DFT results

formula & symmetry & theory & remark & ω$_{max}$(Γ) [cm-1] \\
\hline
monoclinic HfMoSi$_6$Ti & P2 & MACE-MPA-0 (machine-learned potential) & without LO-TO splitting & 380 \\